Computed values

TiMnFePt (Pmmm), +1.2% uniaxial strain along [001] by PBEsol+DMFT => maximum long-time d-shell magnetic moment in the paramagnetic phase 3.215 μB, maximum instantaneous local moment of a d shell 3.448 μB
CrAg7 (I4/mmm) by PBEsol+DMFT (remark: not the ground state) => maximum long-time d-shell magnetic moment in the paramagnetic phase 4.586 μB, maximum instantaneous local moment of a d shell 4.634 μB